First-principles data

At the MACE-MPA-0 (machine-learned potential) level, hexagonal InZnTi$_4$O$_2$ (P$\bar{6}$m2) shows a softest optical mode frequency at q = 0 (negative if unstable) of 65.57 cm⁻¹.
According to MACE-MPA-0 (machine-learned potential), AuGeAs2 (C2/m) (+3% biaxial strain in the (100) plane) has a softest optical mode frequency at q = 0 (negative if unstable) of 50.10 cm⁻¹.
According to DFT (r2SCAN), NaSnH (P21/m) has a softest optical mode frequency at q = 0 (negative if unstable) of 85.13 cm⁻¹.
At the DFT-PBEsol level, tetragonal SnLa$_4$Se$_3$ (I4/mmm) (+1.6% uniaxial strain along [100], other dimensions held) shows a softest optical mode frequency at q = 0 (negative if unstable) of 64.09 cm⁻¹.